DFT results

| Crystal | Symmetry | System | Functional | Result |
|---|---|---|---|---|
| Zr3NbBi | - | (001)-oriented film, about 11 Å thick, orientation given in the ordered crystal's axes, with tin in place of the outermost bismuth | rMS-RPBEl | vacuum work function 4.21 eV |
| SrLa2InN | P4/mmm | neutral N vacancy, 30-atom cell | optB88-vdW | density of states within about 0.4 eV of the Fermi energy 0.681 states/eV per atom |